Simulation summary

With r2SCAN, we obtain for AcRhTeO6 in P312 an E above hull of 0.0 meV atom⁻¹, an E_coh of 5.07 eV/atom, a calculated density of 7.11 g/cm3 and an energy of formation including the spin-orbit interaction of -1.919 eV/atom.
With r2SCAN+rVV10, we obtain for Bi4(P2Se6)3 in P-1 an electron occupation of the 6s subshell per bismuth atom of 2.0, an occupied Bi 6s band centre relative to the VBM of -10.24 eV, an electron occupation of the 6p subshell per bismuth atom of 2.3, an electron occupation of the 3p subshell per phosphorus atom of 3.0, an electron occupation of the 4p subshell per selenium atom of 4.4 and an occupied Se 4p band centre relative to the VBM of -2.20 eV.
Calculations on SrCeScO4 in Cmc2_1 with HSE06 yield a max. abs. magnetic moment per Ce atom (within atomic spheres) of 0.93 μ_B.
With r2SCAN+rVV10, we obtain for KBiMgBr6 in P312 an electron effective mass for density of states calculations of 2.2 mₑ, a conduction band effective density of states N_c at 300 K of 8.1e+19 cm⁻³, an energy offset of the second conduction band from the first of 0.18 eV, a hole eff. mass of 6.8 mₑ, a DOS effective mass m*_DOS (holes) of 11 mₑ and a N_v at 300 K of 9.6e+20 cm⁻³.